Simulation summary

Task: estimate the DFT-r2SCAN result for the (10-10) facet of hexagonal Na3Ba3As2Bi (P-62m) (7.1 Å thin film).
Answer: ionization potential 2.23 eV

Q: What does DFT-PBEsol give for the Co_Y^{0} defect (next to 8 Ni) in tetragonal Y3CoNi2 (P4/mmm) (24 atoms per supercell) (remark: doubtful)?
A: The spin polarisation near the Fermi level is -0.79 %, the net spin moment of the cell is 1.655 μB and the largest spin moment on one atom is 0.645 μB.

Q: What does optB86b-vdW give for the (110) facet of tetragonal ordered Mg0.5Zn0.5Sc (P4/mmm) (9.4 Å thin film)?
A: The density of states within about 0.2 eV of the Fermi level is 1.422 states/eV per atom.

Task: estimate the r2SCAN+D4 result for the V_P^{0} defect (site 3 of 8) in trigonal ordered In0.25Ga0.625Al0.125P (P3m1) (48-atom cell, chemical potentials of the pure elements) (remark: doubtful: it includes the strain energy of another functional's geometry).
Answer: formation energy 2.15 eV

Task: estimate the PET-OMat-S (machine-learned potential) result for trigonal ordered CsLaS0.5Se1.5 (P3m1).
Answer: bulk modulus 31 GPa

Task: estimate the DFT-r2SCAN result for the Hg_Cd defect in cinnabar-type CdTe (on 1 of 12 sublattice sites).
Answer: lattice constant a 4.563 Å, lattice constant c 10.47 Å, mean distance from the doped site to its 4 nearest neighbours 2.884 Å and change in volume per atom 0.074 %

Q: What does DFT-HSE06 give for the (100) facet of tetragonal Be2Pr2GeO7 (P-421m) (3.8 Å thin film) (remark: not the ground state)?
A: The ionization potential is 5.75 eV.

Task: estimate the DFT-PBEsol result for Sb substituting for Si in CdSiP2 (I-42d) (1 in 8).
Answer: substitution energy 2.12 eV

Q: What does TASK give for a two-dimensional (2D) nanosheet of rhombohedral PbAt2 (R-3m) (1 monolayer)?
A: The hole mass (harmonic mean over directions) is 1.126 m_e.

Task: estimate the DFT-HSE06 result for the (11-20) surface of Pb3CdSnS5 (R3m) (8.2 Å film).
Answer: ionization potential 5.04 eV

Q: What does DFT-HSE06 give for the (101) facet of tetragonal Mg2Sn5 (P4/mbm) (7.7 Å thin film)?
A: The calculated band gap is 0.00 eV.

Task: estimate the DFT-HSE06 result for orthorhombic Cu2InSn (Pmc21).
Answer: density of states within about 0.4 eV of the Fermi level 0.286 states/eV per atom

Q: What does DFT-HSE06 give for the V_Pt^{0} defect (site 1 of 4) in tetragonal Nb2Pt9Al (P4/mmm) (24-atom cell, chemical potentials of the pure elements) (remark: doubtful: it includes the strain energy of another functional's geometry)?
A: The formation energy is 1.69 eV.

Task: estimate the DFT (LDA) result for a film, in (110) orientation, of RhZn (thickness: approx. 10 Å).
Answer: work function 5.21 eV

Q: What does r2SCAN+rVV10 give for Ca4PbTe5 (I4/mmm)?
A: The volume is 32.5 Å³/atom.

Task: estimate the TASK result for the (110) facet of cubic HfFe2Ge (Fm-3m) (16.7 Å thin film) (remark: doubtful).
Answer: magnetic moment 1.03 μB/atom

Q: What does DFT-r2SCAN give for the In_Sn defect in monoclinic SnGe6Se3Te4 (Cm) (on 1 of 4 sublattice sites) (remark: doubtful: it includes the strain energy of another functional's geometry)?
A: The substitution energy is -0.04 eV.

Task: estimate the PBEsol+DMFT result for the (100) facet of tetragonal Mn2Fe5Co (I4mm) (3.9 Å thin film).
Answer: largest lasting moment of a d shell in the paramagnet 3.669 μB and largest instantaneous moment of a d shell 3.798 μB

Q: What does DFT-r2SCAN give for trigonal BaTiV2O8 (P-3m1)?
A: The volume is 15.6 Å³/atom.

Q: What does r2SCAN+D3(BJ)-ATM give for monoclinic AgCu3Au4Sn4 (C2/m)?
A: The volume is 18.5 Å³/atom.

Task: estimate the DFT-HSE06 result for the In_Ni defect in cubic Rb2CdNiF6 (Fm-3m) (on 1 of 4 sublattice sites) (remark: not the ground state; doubtful: the moment doesn't fit the electron count, so bands are partly filled on this k-mesh).
Answer: calculated widest gap near the Fermi level 4.639 eV, calculated gap between filled and empty levels 0.000 eV, net spin moment of the cell 5.754 μB and largest spin moment on one atom 1.769 μB

Q: What does rMS-RPBEl give for the (100) facet of orthorhombic ordered Mg0.4Zn0.6S (Imm2) (3.9 Å thin film)?
A: The calculated smallest direct gap is 3.665 eV.

Task: estimate the DFT-r2SCAN result for the (001) surface of CuZn2P2O8 (P-1) (12.3 Å film).
Answer: magnetic moment 0.08 μB/atom

Q: What does DFT-HSE06 give for the (11-20) surface of TiTa2Mo6 (P-31m) (7.7 Å film)?
A: The density of states within about 0.2 eV of the Fermi level is 0.674 states/eV per atom.